## ReMn22B6 (Cm)
r²SCAN results
remark: the magnetic order is undecided
magnetic moment per atom: 0.00 Bohr magnetons per atom

## Bi2CoSnO6 (P21/c)
HSE06+D3 results
magnetic moment per atom: 0.00 Bohr magnetons per atom

## Ca2MgO3 (Immm)
r²SCAN results
magnetic moment per atom: 0.00 Bohr magnetons per atom

## NiAlSi (P-62m)
r²SCAN results
magnetic moment per atom: 0.00 Bohr magnetons per atom

## Sr4Sb2O9 (P321)
r²SCAN results
magnetic moment per atom: 0.00 Bohr magnetons per atom

## Ni2Sb2Te5 (Cm)
r2SCAN+rVV10 results
magnetic moment per atom: 0.00 Bohr magnetons per atom

## platinum monoboride (P63/mmc)
GGA-PBEsol results
magnetic moment per atom: 0.00 Bohr magnetons per atom

## CuInGe2P4 (P-42c)
r2SCAN+rVV10 results
magnetic moment per atom: 0.00 Bohr magnetons per atom

## MnAuF3 (P1)
r2SCAN+U results
remark: the magnetic order is undecided
magnetic moment per atom: 0.81 Bohr magnetons per atom

## RhSiSe3Cl (P21/m)
r2SCAN+rVV10 results
magnetic moment per atom: 0.00 Bohr magnetons per atom

## V3Co2NiSi3 (Amm2)
r²SCAN results
magnetic moment per atom: 0.00 Bohr magnetons per atom

## Ni3Mo8N12 (C2/m)
r²SCAN results
magnetic moment per atom: 0.00 Bohr magnetons per atom

## Cr4TcMn5H10 (P4/m)
r²SCAN results
magnetic moment per atom: 0.00 Bohr magnetons per atom

## Sc3MnC4 (Immm)
GGA-PBEsol results
magnetic moment per atom: 0.00 Bohr magnetons per atom

## MnFe2P3 (Pnma)
r²SCAN results
magnetic moment per atom: 0.00 Bohr magnetons per atom

## Sr4SnTe4Se (R3m)
HSE06+D3 results
magnetic moment per atom: 0.00 Bohr magnetons per atom

## ZrWS5 (Pc)
r2SCAN+rVV10 results
magnetic moment per atom: 0.00 Bohr magnetons per atom

## WSbO5 (P-1)
r2SCAN+rVV10 results
magnetic moment per atom: 0.00 Bohr magnetons per atom

## NiZrSnO6 (P42nm)
r2SCAN+U+rVV10 results
magnetic moment per atom: 0.00 Bohr magnetons per atom

## AgSn2Bi3 (P4bm)
r2SCAN+rVV10 results
magnetic moment per atom: 0.00 Bohr magnetons per atom

## YMgZrN3 (Cmcm)
r²SCAN results
magnetic moment per atom: 0.00 Bohr magnetons per atom

## Ni4RhIn (P3m1)
r²SCAN results
magnetic moment per atom: 0.47 Bohr magnetons per atom

## V4Mo3O19 (P21/m)
r2SCAN+rVV10 results
magnetic moment per atom: 0.00 Bohr magnetons per atom

## CoSnO3 (R3c)
r²SCAN results
magnetic moment per atom: 0.00 Bohr magnetons per atom